DFT results

| Compound | Space group | System | Functional | Remark | Result |
|---|---|---|---|---|---|
| Hf3SSe2Te3 | P3m1 | - | DFT (LDA) | - | DOS near E_F (about ±0.2 eV) 0.233 states/eV per atom |
| TaPd | P4/nmm | - | DFT (LDA) | - | DOS near E_F (about ±0.2 eV) 0.577 states/eV per atom; average Fermi velocity 4.370 10⁵ m/s |
| TiInBr6 | R-3 | - | optB88-vdW | - | DOS near E_F (about ±0.2 eV) 0.346 states/eV per atom |
| Hf2Ti4NiSb | Pm | +1.6% equibiaxial strain in (100) | DFT (PBEsol) | - | DOS near E_F (about ±0.2 eV) 1.013 states/eV per atom; E(ε) − E(0) 6.596 meV atom⁻¹; average of the two in-plane principal stresses (tension taken as positive) 3.728 GPa |
| V2MoCrN4 | P-6m2 | - | vdW-DF3-opt1 | - | DOS near E_F (about ±0.2 eV) 0.486 states/eV per atom |
| Mn2CoGe | F-43m | at p = 12 GPa | mBEEF | doubtful | DOS near E_F (about ±0.2 eV) 0.424 states/eV per atom; average Fermi velocity 3.037 10⁵ m/s; spin polarization P close to the Fermi level 99.79 %; maximum local spin moment 3.266 μ_B |
| Ti2FeIr2CuGa2 | P-4m2 | - | DFT (PBEsol) | - | DOS near E_F (about ±0.2 eV) 0.503 states/eV per atom; spin polarization P close to the Fermi level 23.36 %; maximum local spin moment 1.149 μ_B |
| Y4AuZn | P4/mmm | -1.2% equibiaxial strain in (001) | AM05 | - | DOS near E_F (about ±0.2 eV) 1.396 states/eV per atom |
| Ti3Nb3Ir2 | Pmm2 | - | HISS | - | DOS near E_F (about ±0.2 eV) 0.447 states/eV per atom |
| Ag4Mg5Tl | P4/mmm | +4.5% equibiaxial strain in (001) | DFT (r2SCAN) | - | DOS near E_F (about ±0.2 eV) 0.309 states/eV per atom; average of the two in-plane principal stresses (tension taken as positive) 2.293 GPa |
| YbPd2Pt | P4/mmm | +0.8% equibiaxial strain in (001) | DFT (PBEsol) | - | DOS near E_F (about ±0.2 eV) 0.938 states/eV per atom; average Fermi velocity 3.443 10⁵ m/s; E(ε) − E(0) 0.794 meV atom⁻¹; average of the two in-plane principal stresses (tension taken as positive) 1.129 GPa |
| LaCuPb | P63mc | -1.5% biaxial strain in the (10-10) plane | r²SCAN+SOC | - | DOS near E_F (about ±0.2 eV) 0.180 states/eV per atom |
| Ti2V2C3 | R3m | at p = 3 GPa | DFT (r2SCAN) | doubtful: the average over energy may be far from the value at the Fermi level itself, and can even change the other way | DOS near E_F (about ±0.2 eV) 0.422 states/eV per atom |
| PbSiGe6 | I-4 | -2.25% biaxial strain in the (110) plane, other dimensions held | GFN1-xTB (tight binding) | - | DOS near E_F (about ±0.2 eV) 0.046 states/eV per atom; E(ε) − E(0) 13.23 meV atom⁻¹; average of the two in-plane principal stresses (tension taken as positive) -3.810 GPa |
| V3Cr3Ge2 | Pmm2 | shear strain of +3% between the [010] and [001] directions | SOGGA | - | DOS near E_F (about ±0.2 eV) 0.484 states/eV per atom |
| Fe7Pt | Pmmm | - | hybrid DFT (HSE06) | - | DOS near E_F (about ±0.2 eV) 0.320 states/eV per atom; spin polarization P close to the Fermi level -33.90 %; maximum local spin moment 3.203 μ_B |